formula; symmetry; system; theory; remark; result
monoclinic Mo2Nb5V; C2, no. 5; uniaxial strain ε = -4.5% along [100]; PBEsol; -; "density of states within about 0.2 eV of the Fermi level 0.957 states/eV per atom; energy relative to the unstrained cell 15.21 meV/atom; uniaxial stress, positive in tension -8.076 GPa"
orthorhombic BiCdInMg; Pmmm, no. 47; -; optB88-vdW; doubtful: it includes the strain energy of another functional's geometry; energy of mixing from Mg2InBi and Cd2InBi in the P4/mmm structure -18.19 meV/atom